First-principles data

| Crystal | Space group | System | Method | Remark | Isotropic hyperfine parameter a for zirconium-91 [MHz] |
|---|---|---|---|---|---|
| monoclinic ZrO$_2$ | P2$_1$/c | nearest-neighbor N$_{\mathrm{O}}$–Y$_{\mathrm{Zr}}$ pair, charge -1, spin 1/2, on the O site with 4 Zr at a mean 2.21 Å, about C1 symmetry, nucleus: Zr with 6 O at 2.07 to 2.25 Å and 1 N at 2.25 Å, 2.25 Å from the atom with the most spin | r2SCAN on HSE06 geometries | this charge is never the stable one; the isotropic part is numerically unsure by about 3 MHz; the isotropic part lacks core polarization; in a test radical the isotropic part was over 25% off the all-electron value | 11.4 |